With RPBE, we obtain for Re at the Σ5 (210)[001] symmetric tilt grain boundary in bcc Mo (one solute atom per 0.89 nm²) (remark: the same calculation in r2SCAN missed its lab check) a segregation energy at the most stable site, relative to a substitutional site in bulk Mo (negative = favorable segregation) of -0.29 eV.
Calculations on Ag at the coincidence interface of Mo(001) with TiN(001) (one solute atom per 0.79 nm², matched at 8:9 surface cells, rotated by 45°, TiN strained by -0.7% and -0.7%) with DFT-r2SCAN (remark: not checked against measurements; an idealized interface, with no sites tried inside the TiN) yield a segregation energy at the most stable site, relative to a substitutional site in bulk Mo (negative = favorable segregation) of -2.30 eV.
Calculations on Al at the coincidence interface of Mo(110) with β-Si3N4(0001) (one solute atom per 1.05 nm², matched at 15:2 surface cells, rotated by 19.5°, Si3N4 strained by 3.6% and 1.5%) with RPBE (remark: not checked against measurements; an idealized interface, with no sites tried inside the Si3N4) yield a segregation energy at the most stable site, relative to a substitutional site in bulk Mo (negative = favorable segregation) of -0.32 eV.
Calculations on Ti at the Mo(110)/Si-terminated 3C-SiC(111) coincidence interface (areal solute density 1/0.84 nm⁻², commensurate 6:5 surface cells, θ = 19.5°, ε(SiC) = 2.3%, 0.2%) with DFT-PBEsol (remark: not checked against measurements; an idealized interface, with no sites tried inside the SiC) yield a segregation energy at the most stable site, relative to a substitutional site in bulk Mo (negative = favorable segregation) of -0.12 eV.
Calculations on P at the coincidence interface of Mo(110) with O-terminated α-quartz SiO2(0001) (one solute atom per 1.19 nm², matched at 17:6 surface cells, rotated by 4.7°, SiO2 strained by -0.9% and -4.3%) with DFT-PBEsol (remark: not checked against measurements; an idealized interface, with no sites tried inside the SiO2; the partner has distorted) yield a segregation energy at the most stable site, relative to a substitutional site in bulk Mo (negative = favorable segregation) of -1.47 eV.
Calculations on interfacial Cl in the Mo(110)/N-TaN(0001) coincidence interface (N-terminated TaN, WC structure type) (areal solute density 1/1.05 nm⁻², commensurate 15:14 surface cells, θ = 0.4°, ε(TaN) = 1.4%, -0.7%) with DFT-PBEsol (remark: not checked against measurements; an idealized interface, with no sites tried inside the TaN) yield a segregation energy at the most stable site, relative to a substitutional site in bulk Mo (negative = favorable segregation) of -0.99 eV.